First-principles data

Within HSE06, ZnCu2GeSeS3 (Cm, #8) is found to have a volume of 19.6 Å³ per atom. Within HSE06, Cd5SSe3Te (R3m) is found to have a calculated band-gap energy of 0.80 eV. the magnesium aluminum oxide MgAl2O4 (Cmcm, #63) was studied in HISS, where its calculated band-gap energy equals 8.49 eV. In4PAsSb2 (Pmm2, #25) was studied in PET-OMat-S+D3(BJ) (machine-learned potential), where its volume equals 30.9 Å³ per atom.